We ran PBEsol + Boltzmann transport with a constant mean free path on SrAu3In3 in Pmmn (r2SCAN structure, axes a < b < c) (remark: the same calculation in r2SCAN missed its lab check) and found that its Hall carrier density at 295 K from the absolute value of the average Hall coefficient is 5.14 ×10²² cm⁻³ and its Hall mobility per nm of mean free path at 295 K is 0.687 cm² V⁻¹ s⁻¹.

We ran r2SCAN molecular dynamics on the recoil ejection of F from the surface of (100)-oriented Si slab with a 2×1 reconstruction and every dimer atom singly terminated by F (outward normal impulse on an outermost fluorine atom bound to 1 surface silicon atom, recoil energy 6.914 eV, one trajectory in a 1.18 nm² simulation cell at 0 K) and found that its mag. moment on the F (atomic spheres, 6.73 fs) is 0.00 μB, its mag. moment on the F (atomic spheres, 14.89 fs) is 0.00 μB, its mag. moment on the F (atomic spheres, 25.39 fs) is 0.36 μB, its mag. moment on the F (atomic spheres, 36.52 fs) is 0.52 μB, its mag. moment on the F (atomic spheres, 52.98 fs) is 0.58 μB and its mag. moment on the F (atomic spheres, 72.05 fs) is 0.61 μB.

When (Al + F)-doped rutile TiO2 (8-f.u. cell, 1 Ti replaced with Al, 1 O replaced with F) (lowest-energy arrangement considered, 0% biaxial epitaxial strain, (110) film, space group Cm, No. 8, ideal rutile axes ordered a ≤ b) is calculated with PBEsol on r2SCAN+rVV10 geometries (remark: this method missed its lab check), the optical dielectric constant along the a axis is 6.31, the optical dielectric constant along the b axis is 6.31 and the ε_∞ along c is 7.38.

When adsorbed Al(CH3)2 on Al/Co-terminated CoAl(110) is calculated with r2SCAN+rVV10//rev-vdW-DF2 (remark: the same calculation in rev-vdW-DF2 missed its lab check; some starts fell apart, so it may be short-lived; the slab's lower magnetic state isn't used), the formation energy referenced to solid Al and gas-phase CH4 and H2 is -0.03 eV.

We ran B2GP-PLYP-D3(BJ)//ωB97X-D3(BJ) on the electron-attachment-induced fragmentation of vapor-phase TiFCl3 into TiCl3⁻ and neutral F (remark: not checked against measurements) and found that its thermochemical threshold at 0 K is 3.54 eV.

We ran transition-state theory on rev-vdW-DF2//r2SCAN+rVV10 on the reaction [C7H5O2]* + MoCl5 → Cl* + [C7H5O2]MoCl4 at a full inhibitor layer of benzoic acid (bound by PhCOOH + NH2* → C7H5O2* + NH3; 4.3 per nm²), less one molecule per cell, on amorphous Si3N4 surface with 4.3 NH2 nm⁻² and 4.3 NH nm⁻² (1.16 nm² periodic slab, gas held at 10 Pa) (remark: not checked against measurements; its edge-sharing tetrahedra may be unusually reactive; one patch of a glass that a learned potential made; the slab has a lower form; with estimated vibrations) and found that its log10 k_fwd (k_fwd in s⁻¹, adsorbed reactant) at 400 °C is -5.1.

We ran RPBE//rev-vdW-DF2 on H transfer from EtCp* to the Ru(10-11) surface to form cyclo[C(CHCH3)CHCHCHCH]* and H* and found that its activation energy from the adsorbed reactant is 0.06 eV.

When the reaction [C5H13O2Si]* + Ru(tmm)(CO)3 → [C5H13O2Si]Ru(tmm)(CO)2* + CO (Ru(tmm)(CO)3 = tricarbonyl(trimethylenemethane)ruthenium) at a full inhibitor layer of trimethoxy(propyl)silane (bound by Si(nPr)(OMe)3 + H* → SiC5H13O2* + CH4O; 1.6 per nm²) on amorphous Ta2O5 with 4.7 OH per nm² (1.27 nm² cell) is calculated with ωB97M-V//r2SCAN+rVV10 (remark: not checked against measurements; one patch of a glass that a learned potential made; the slab has a lower form), the energy of the adsorbed products relative to the separated reactants is 0.56 eV and the ΔE_r for non-interacting reactants going to non-interacting products is 0.74 eV.

When substitutional Be on the Zn site in IGZO (ZnInGaO4) in #160 (ordered structure, neutral defects, concentration 1 × 10²⁰ cm⁻³, directionally averaged) is calculated with HSE06 (partly with r2SCAN force constants) + T-matrix and Boltzmann transport (remark: the same calculation in r2SCAN missed its lab check; the real, disordered material conducts heat much less well), the lattice thermal conductivity at room temperature with defect scattering from the mass difference only is 23.8 W/(m·K) and the κ_lat at room temperature with the defect modeled as a pure force-constant perturbation is 23.6 W/(m·K).

When interstitial Al in 2H-WSe2 in P63/mmc is calculated with r2SCAN+rVV10 (remark: this charge state isn't settled), the aluminum Bader net charge at a total defect charge of +3 is 2.20 e.

We ran detailed balance with unit sticking on rev-vdW-DF2 on surface-bound Al(CH3CH(CH2)CH3)2Cl on RuAl(100) with aluminum termination (remark: this method missed its lab check on binding energies) and found that its log10 of the desorption rate constant in s⁻¹ at 200 °C is -2.2, its log10 of the desorption rate constant in s⁻¹ at 300 °C is 1.5 and its log10 of the desorption rate constant in s⁻¹ at 400 °C is 4.0.

We ran optB88-vdW//rev-vdW-DF2 on the elementary step H2O2* + Cl* → OOH* + HCl* on Rh(111) (remark: the same calculation in rev-vdW-DF2 missed its lab check; only an estimate, as no saddle converged; the top lies below the separated reactants or products) and found that its energy barrier measured from the isolated adsorbed reactants is 1.13 eV.

We ran optB88-vdW//rev-vdW-DF2 on the reaction MoO2F2(g) + 6 HCOOH(g) → Mo(s) + 6 CO2(g) + 3 H2(g) + 2 H2O(g) + 2 HF(g) (remark: this method missed its lab check, putting depositions too far uphill) and found that its reaction energy (electronic) is 0.58 eV, its reaction free energy at 200 °C with each gas at 1 bar is -3.36 eV, its reaction free energy at 300 °C with each gas at 1 bar is -4.05 eV and its reaction free energy at 400 °C with each gas at 1 bar is -4.75 eV.

We ran PBEsol on the band of the rock of CH3 bonded to Si (mixed with the antisymmetric Si-C stretch of CH3 bonded to Si; the 2nd highest in wavenumber of 3 such; 2 modes per cell) at the reacting site after the step O-H* + SiMe3(NMe2) → O-SiMe3* + HNMe2 on hydroxylated m-HfO2(001) surface at a bridging OH coverage of 7.6 nm⁻² (1.1 nm² per periodic cell) (remark: such values missed their lab check in r2SCAN+rVV10; the product may have lower forms) and found that its intensity-weighted band centre (harmonic) is 733 cm^-1.

We ran B2GP-PLYP-D3(BJ)//ωB97X-D3(BJ) on gaseous IrCl2⁻ (triplet, anion of: iridium dichloride) (remark: the singlet is spin-contaminated, so the true gap is probably about twice this) and found that its S–T gap E_singlet − E_triplet (without ZPVE) is 0.43 eV.

When B on C's site next to interstitial F in 4H-SiC in P63mc (4H polytype, charge 0, Cs symmetry, atom: the defect's B, with 1 F and 3 Si as neighbours) is calculated with r2SCAN, the highest local vibrational mode (LVM) frequency with only this atom allowed to move is 847 cm^-1, the single-atom vibrational frequency along the axis of intermediate stiffness with all other atoms frozen is 838 cm^-1 and the ν̃_E (softest axis, all other atoms fixed) is 697 cm^-1.

When an O atom (bonded to 1 In and 2 Ga; 3.81 Å from the defect) at interstitial H (charge +1; as a hydroxyl; nearest metals Ga at 2.4 Å, In at 2.5 Å, Ga at 2.5 Å, Zn at 2.6 Å and Ga at 2.9 Å) in In-Ga-Zn oxide (amorphous, 2:2:1 metal atomic ratio) is calculated with r2SCAN (remark: not checked against measurements; a learned potential made the glass; without the cell's charged background, about 0.2 eV higher per unit of positive charge; with the core hole its sign may differ), the initial-state ΔBE(O 1s) vs. the O mean in the defect-free film is -0.47 eV and the O 1s binding energy shift in the initial-state approximation, relative to the same atom without the defect is 0.04 eV.

We ran r2SCAN+rVV10 with PBEsol's Born charges and ε∞ on perovskite (SrHfO3)_8 containing 1 substitutional Mg at Sr positions (stress-free, space group Pm, pseudocubic axes a ≤ b ≤ c, single domain at 0 K and fixed strain) (remark: not checked against measurements) and found that its ΔD/(ε_0 ΔE) along c between E = ±1 MV/cm is 25.0, its change in c-axis polarization from 0 to 1 MV/cm is 2.12 μC/cm² and its energy storage density at 1 MV/cm along c is 1.06 J/cm³.

When thermal ALD of NiAl on Al/Ni-terminated NiAl(110) from Ni(CH2CHCH2)2, then Al(CH3)3, then H2 (doses: 10 Pa for 2 s then 100 Pa for 10 s then 100 Pa for 10 s, with 5 s purges) is calculated with a mean-field microkinetic model on optB88-vdW//rev-vdW-DF2 (worse than guessing on published processes) (remark: this model missed its lab check; growth from the precursor alone may be false; the model has no sink for the precursor's carbon, so any that stays limits growth; self-limited growth, with solid C favoured), the net GPC (Al, 200 °C) is 0.30 atoms/nm² and the net GPC (Ni, 200 °C) is 0.28 atoms/nm².

When the 1/2⟨111⟩ dislocation with its line parallel to the Burgers vector in vanadium metal (V) in #229 (b = 1/2⟨111⟩, ξ ∥ ⟨111⟩, dipole configuration under periodic boundary conditions, core spacing 22 Å) is calculated with PBEsol (remark: not checked against measurements), the min. ΔV_Voronoi/V_bulk at the core is -0.8 % and the upper limit of the per-atom Voronoi volume change with respect to the perfect crystal, core region is 2.0 %.

When the reaction Ni(CO)2(PF3)(g) + e⁻ → Ni(CO)(PF3)⁻(g) + CO(g) is calculated with B2GP-PLYP-D3(BJ)//ωB97X-D3(BJ) (remark: not checked against measurements; the double hybrid and the other functionals disagree; spin-contaminated), the thermochemical threshold at 0 K is 2.70 eV.

We ran HSE06 on r2SCAN+rVV10 geometries on antipolar orthorhombic Pbca HfO2 with a tellurium cation fraction of 3.12% (fully relaxed, single Hf31TeO64 SQS) (remark: not checked against measurements) and found that its HOMO energy relative to the polar Pca2_1 phase, anion-aligned is 0.06 eV and its conduction band minimum relative to that of the polar Pca21 phase (aligned at the anions) is -0.16 eV.

When substitutional S on the O site in monoclinic zirconium(IV) oxide in #14 (3-fold Zr-coordinated O site, mean distance 2.09 Å, total magnetic moment 1 μB for q = +1 and 0 μB for q = 0) is calculated with DD-r2SCAN (remark: it has rearranged away from the named sites; one charge is never the lowest (negative U); the host also self-traps holes; such values missed their lab check), the vertical emission energy for radiative hole capture at charge state 0 is 0.89 eV and the vertical photoionization energy for hole emission from charge state +1 is 3.40 eV.

When the elementary step CH3CH2OH* + I* → CH3CH2O* + HI* on Cu(111) is calculated with harmonic transition-state theory on r2SCAN+rVV10//rev-vdW-DF2 (remark: the same calculation in rev-vdW-DF2 missed its lab check on barriers; only an estimate, as no saddle converged), the log₁₀(k_1/s⁻¹), forward step, per site with θ = 1 for each adsorbed reactant, T = 200 °C is -4.0, the log₁₀(k_1/s⁻¹), forward step, per site with θ = 1 for each adsorbed reactant, T = 300 °C is -1.1, the log₁₀(k_1/s⁻¹), forward step, per site with θ = 1 for each adsorbed reactant, T = 400 °C is 1.0 and the log10 k_b (s⁻¹ per site, unit coverages) at 300 °C is 11.4.

When tricarbonyl(cycloheptatriene)molybdenum adsorbed on amorphous SiO2 film surface with an areal OH density of 4.1/nm² (1.45 nm² periodic slab, gas held at 10 Pa) is calculated with transition-state theory on optB88-vdW//r2SCAN+rVV10 (remark: not checked against measurements; one patch of a glass that a learned potential made; the slab has a lower form), the log10 θ_eq of the intact molecule at 250 °C, neglecting reactions is -2.7.

When C on O's site in α-Al2O3 in R-3c (charge -2, C1 symmetry, local vibrational mode: the highest of 2) is calculated with r2SCAN (remark: its lab check passed, but had no case like this), the wave number within the harmonic approximation is 1016 cm^-1 and the vibrational frequency in the harmonic approximation with the defect's C labelled as ¹³C rather than ¹²C is 984 cm^-1.

When a defect pair of H in an interstitial position and substitutional Fe on the Ga site in wurtzite gallium mononitride in #186 (charge +1, spin 5/2, about C3v symmetry, nucleus: N with 1 H at 1.01 Å and 3 Ga at 1.95 Å, 3.06 Å from the atom with the most spin) is calculated with r2SCAN on HSE06 geometries, the ¹⁴N quadrupole coupling constant e²qQ/h is 1.74 MHz and the net spin within the atom's Voronoi cell is 0.025 electrons.

We ran optB88-vdW//rev-vdW-DF2 on the reaction AlCl2* + CuI* → AlCl2I* + Cu* on Al-terminated θ-CuAl2(001) (remark: the same calculation in rev-vdW-DF2 missed its lab check; the saddle is only one stage's, and another may be higher; DFT didn't follow the whole path) and found that its energy barrier measured from the isolated adsorbed reactants is 0.57 eV.

We ran scalar-relativistic r2SCAN on the chlorine–silver neutral-atom pair in isolation (lowest electronic state found, head-on collision, vs. center-of-mass energy) (remark: not checked against measurements) and found that its apsis of the collision at 1 eV is 1.723 Å, its apsis of the collision at 3 eV is 1.651 Å, its apsis of the collision at 10 eV is 1.495 Å, its apsis of the collision at 30 eV is 1.284 Å, its apsis of the collision at 100 eV is 1.020 Å and its apsis of the collision at 300 eV is 0.799 Å.

We ran PBE0-D3(BJ) on gaseous [ZnPh2]2 and found that its shortest Zn-C bond in the coordination sphere of the central atom is 1.921 Å, its maximum centre–ligand Zn–C bond distance is 1.938 Å, its IAO charge on the central Zn is 1.21 e, its Bader charge of the central Zn atom is 0.88 e and its r(M···M) between the two central atoms is 3.411 Å.

We ran r2SCAN+rVV10//rev-vdW-DF2 on the reaction MoO2* → MoO* + O* on Si-terminated tetragonal MoSi2(112) precovered with 12.1 O per nm² (1.24 nm² cell) (remark: the same calculation in rev-vdW-DF2 missed its lab check on clean surfaces' barriers; the layer has a lower arrangement that the search missed; the surface itself rearranges; the layer rearranges into a higher form than its reference, and a lower one may exist; may include a further rebuilding of the surface; the clean surface was searched harder than the layer) and found that its TS energy shift, covered minus clean surface, gas-referenced is 1.14 eV.

We ran r2SCAN on the Σ55 (9-52)[11-2] symmetric tilt grain boundary in fcc Al (remark: not checked against measurements) and found that its work of separation is 1.62 J/m^2.